DFT results

Crystal, Space group, System, Method, Lattice constant a [Å], Lattice constant c [Å], Mean distance from the doped site to its 4 nearest neighbours [Å], Change in volume per atom [%]
trigonal Zn2Cd3MgTe6, No. 156, "As at the Te position (AsTe) (site 6 of 6), 1/18 substitution", PBEsol, 4.439, 22.13, 2.535, -1.539